crystal & symmetry & method & remark & result \\
\hline
YAuSi & #194 & r2SCAN & has imaginary modes & maximum imaginary frequency in the phonon spectrum (given as negative) -19 cm⁻¹; highest phonon frequency ω_max 366 cm⁻¹ \\
Ag2BiCuF8 & #2 & r2SCAN & has imaginary modes & maximum imaginary frequency in the phonon spectrum (given as negative) -45 cm⁻¹ \\